## (11-20) ordered CdSe0.5Te0.5 surface (#156), film thickness 4.5 Å
PET-OMAD-S (machine-learned potential) results
specific surface energy: 0.22 J/m²

## (001) rock-salt tin(II) selenide surface, film thickness 8.9 Å
DFT (PBEsol) results
specific surface energy: 0.30 J/m²

## (0001) hcp metallic lithium surface, film thickness 5.1 Å
RPBE results
specific surface energy: 0.53 J/m²

## rock-salt CrN (Fm-3m), (110) surface, 8.6 Å film
revPBE results
remark: not the ground state; doubtful: the cells may be in different spin or electronic states, so their differences needn't come from the stated change
net magnetic moment μ: 0.27 μ_B/atom

## Sc2Pt (Pnma), (001) surface, 4.1 Å film
PET-MAD-S 1.6 (machine-learned potential) results
specific surface energy: 1.19 J/m²

## TiO2(B) (C2/m), (100) surface, 5.8 Å film
DFT (PBEsol) results
computed band-gap energy: 3.35 eV
measured: TiO2 (TiO2 (B), C2/m): band gap = 3.0 eV (n-type)

## (11-20) NbGeCSi surface (#156), film thickness 7.3 Å
PET-OMAD-S (machine-learned potential) results
specific surface energy: 1.08 J/m²

## (010) CaSn surface (#63), film thickness 5.7 Å
DFT-LDA results
E_vac − E_F: 2.74 eV

## BO2N (#25), two-dimensional structure, 1-layer
PBE+D3(BJ) results
remark: doubtful
E_vac − E_VBM: 7.51 eV

## (001) Ba2HfO4 surface (#139), film thickness 20.3 Å
DFT (PBE) results
specific surface energy: 0.48 J/m²

## Mg (Fm-3m)
vdW-DF2 results
density of states N(E) averaged over approximately E_F ± 0.4 eV: 0.459 states/eV per atom

## RuCo5Al6 (P4/mmm)
r²SCAN+rVV10 results
density of states N(E) averaged over approximately E_F ± 0.4 eV: 0.324 states/eV per atom

## MgI2 (magnesium iodide), two-dimensional structure
DFT (r2SCAN) results
E_vac − E_VBM: 6.78 eV

## Ru (ruthenium metal), (11-20) slab, film thickness 8.2 Å
DFT (PBE) results
average nearest-neighbor distance: 2.609 Å
geometric slab thickness excluding atomic radii: 6.612 Å
minimum distance between any two atoms: 2.602 Å

## LiTiO2 (#141), neutral point defect C(i), 32 atoms per supercell, pure elements as reference
DFT (PBE) results
defect formation enthalpy ΔH_f: 4.93 eV

## Ge2SbAuTe5 (P3m1), Al substituting for Ge (site 1 of 2), 1 in 8
optB88-vdW results
remark: doubtful: it includes the strain energy of another functional's geometry
ΔE_sub: -0.69 eV

## AuBiTe4 (#10), neutral point defect Va(Au), supercell size: 24 atoms
DFT (PBEsol) results
mean outward NN displacement Δr around the defect: -0.322 Å
maximum displacement of a host atom from its unrelaxed position: 0.341 Å

## NaAuTe (#194), point defect Sb(Te), 1 of 8 replaced
DFT (PBEsol) results
computed energy gap between occupied and unoccupied states: 0.000 eV

## Hg3Zn3Se3Te2S (#157)
Stillinger-Weber (force field) results
bulk modulus B_0: 61 GPa

## In2Ga5As7 (#1), neutral point defect Va(As) (site 2 of 7), 28 atoms per supercell, pure elements as reference
revPBE results
remark: doubtful: it includes the strain energy of another functional's geometry
defect formation enthalpy ΔH_f: 2.51 eV

## theta-Al2O3 (C2/m), (100) surface, 5.8 Å film
DFT (PBEsol) results
computed band-gap energy: 4.35 eV
measured: bulk Al2O3 (θ, C2/m): band gap = 7.4 eV

## InGaNSb (#156)
PET-OMat-S (machine-learned potential) results
Hill shear modulus: 18.02 GPa
polycrystalline Young's modulus (Hill): 49.36 GPa
elastic constant C11: 90.39 GPa
elastic constant C12: 57.00 GPa
elastic constant C13: 39.66 GPa
elastic constant C33: 116.2 GPa

## (0001) rhombohedral bismuth surface (#166), film thickness 11.6 Å
MACE-MPA-0 (machine-learned potential) results
specific surface energy: 0.16 J/m²
measured: Bi (phase not stated): mean surface energy = 0.501 J/m² (509 to 518 K)

## Ta3CrSe8, two-dimensional structure
PW91 results
density of states N(E) averaged over approximately E_F ± 0.4 eV: 0.335 states/eV per atom
spin polarisation near the Fermi level: -19.31 %
highest spin magnetic moment among all atomic sites: 1.778 μB